Q: What does PBE0-D3(BJ)/SMD//B3LYP-D4 with no outer waters give for the aqueous conversion of [CuF(OH)(H2O)3] (square pyramidal, doublet) to [CuF(OH)(H2O)2] (square planar, doublet) (balanced by liquid water) (remark: not checked against measurements)?
A: The ΔG° at 25 °C is -3.1 kJ/mol.

Q: What does r2SCAN+rVV10//rev-vdW-DF2 give for *CH2CN + *O → *CHCN + *OH on Co(0001) (remark: the same calculation in rev-vdW-DF2 missed its lab check)?
A: The activation barrier from reactants adsorbed at infinite separation is 1.05 eV.

Q: What does r2SCAN+rVV10 give for a surface O atom (bonded to H and Si, and to B of the adsorbate; donating an H bond to O; level with the adsorbate-free surface's top heavy atom) beside intact adsorbed BF3 on α-cristobalite SiO2(101) surface with 4.9 single silanol groups per nm² (adsorbed at an areal density of 0.61/nm²)?
A: The bond length d(O-H) is 0.98 angstrom, the bond length d(O-Si) is 1.69 angstrom, the O(surface)-B(adsorbate) bond distance is 1.66 angstrom and the d(H···O) of the donated H-bond is 2.18 angstrom.

Q: What does DFT-PBEsol give for an Al vacancy (V_Al) in L12 scandium trialuminide (remark: not checked against measurements)?
A: The formation energy relative to the unstrained crystal at -1.5% hydrostatic volume strain is -14 meV, the formation energy relative to the unstrained crystal at +1.5% hydrostatic volume strain is 10 meV, the formation energy shift under -2% in-plane biaxial strain on (001), energetically preferred orientation is -77 meV, the formation energy shift under +2% in-plane biaxial strain on (001), energetically preferred orientation is -5 meV, the change in defect formation energy at -1% strain under uniaxial stress along [100], most favorable orientation is -13 meV and the change in defect formation energy at +1% strain under uniaxial stress along [100], most favorable orientation is -7 meV.

Task: estimate the r2SCAN on r2SCAN+rVV10 geometries result for a surface W atom (bonded to 10 W, and to N of the adsorbate; 0.1 Å above the adsorbate-free surface's top heavy atom; one of 2 alike) beside the adsorbed product of the step SiMe3* → SiMe2* + Me* (earlier: SiMe3(NMe2) dissociates at its bond to NMe2) on bare W(110) surface (adsorbed at an areal density of 0.88/nm²) (remark: the product may have lower forms).
Answer: Bader atomic charge q(W) in the electronic ground state 0.28 e and Q_Bader of W (final state, incl. core-hole charge) -0.29 e

Task: estimate the HSE06 on r2SCAN geometries result for an In atom (bonded to 5 O and 1 H; to 5 O without the defect; 1.88 Å from the defect) at interstitial H (charge -1; as H on metal; nearest metals Zn at 1.7 Å, In at 1.9 Å, Zn at 2.3 Å, In at 2.7 Å and In at 3.3 Å) in a-In–Ga–Zn–O with cation ratio In:Ga:Zn = 3:1:1 (remark: such values missed their lab check, which had only other elements; a learned potential made the glass; usually not the lowest form at this charge; includes a lasting rearrangement of the glass).
Answer: C_Q(¹¹⁵In) 125 MHz

Task: estimate the HISS result for a Ge dangling bond with three Ge back-bonds in the near-interface region of Ge(001) covered by GeO2 (1.5 Å into the Ge from interface 2, total charge 0, reaction: Ge• + H2 → Ge-H + H) (remark: one path at one site in one model; the released atom ends up bonded, not free; more than one step, with one saddle converged; not checked against measurements).
Answer: barrier for the forward reaction 1.50 eV

Q: What does optB88-vdW//rev-vdW-DF2 give for CH3CH2C(O)CHCHCHCH on Ni(111) (remark: the same calculation in rev-vdW-DF2 missed its lab check)?
A: The formation energy w.r.t. CH4(g) + H2O(g) + H2(g) is 5.90 eV.